DFT results

According to PBEsol+D3(BJ), tetragonal Zn4GeSi3N8 (P-4) has a computed widest DOS gap near the Fermi level E_F of 2.877 eV and a computed occupied-unoccupied gap of 2.877 eV.
At the DFT-PBEsol level, SnCSi22 (Amm2) shows a computed VBM–CBM gap of 0.20 eV.
According to DFT-PBEsol, the (0001) surface of rhombohedral GaInO3 (R-3) (4.7 Å film) has an IP of 5.34 eV.
At the MACE-MPA-0+D3(BJ) (machine-learned potential) level, tetragonal ordered BaTe0.5Se0.5 (P4/mmm) shows a largest normal-mode wavenumber at the simulation cell's Brillouin-zone center of 120.3 cm-1 and an E_mix (ref. BaTe and BaSe, both Fm-3m) of 36.93 meV/atom.